orthorhombic ScPd5Ge2 (Immm) | PET-OMat-S (machine-learned potential) | E_form: -0.56 eV atom⁻¹
orthorhombic NiCo2Cu2Al (Imm2) | r²SCAN+rVV10 (remark: doubtful: it includes the strain energy of another functional's geometry) | E_form: 0.02 eV atom⁻¹
hexagonal Ti6NiS2 (P-62m) | DFT-LDA (remark: doubtful: it includes the strain energy of another functional's geometry) | E_form: -0.94 eV atom⁻¹
orthorhombic Sr2BiTaO6 (Amm2) | DFT (PBEsol) | E_form: -2.49 eV atom⁻¹
trigonal Sr2CdZnO2Se2 (P3m1) | SCAN+rVV10 | E_form: -1.94 eV atom⁻¹
SnMo3SSe7 (Pm) | PET-MAD-S 1.6 (machine-learned potential) (remark: doubtful: it includes the strain energy of another functional's geometry) | E_form: -0.49 eV atom⁻¹
monoclinic HgN6 (P21/c) | PET-OMat-S+D3(BJ) (machine-learned potential) | E_form: 0.54 eV atom⁻¹ [lab value: HgN6 (Pca21): formation enthalpy = 133 kcal/mol (single crystal, 298 K)]
Cd5Mg2Te7 (R3m) | DFT (PBEsol) | E_form: -0.50 eV atom⁻¹
AlB6N7 (R3) | SCAN (remark: doubtful: it includes the strain energy of another functional's geometry) | E_form: -1.34 eV atom⁻¹
monoclinic Gd6GeTe3Se2 (C2/m) | MACE-MPA-0 (machine-learned potential) (remark: not the ground state) | E_form: -1.54 eV atom⁻¹
Rh5Fe (P4/mmm) | DFT-LDA (remark: not the ground state; doubtful: it includes the strain energy of another functional's geometry) | E_form: 0.01 eV atom⁻¹
tetragonal ZrTiFe2Ir2Ga2 (I-4) | DFT (PBEsol) | E_form: -0.51 eV atom⁻¹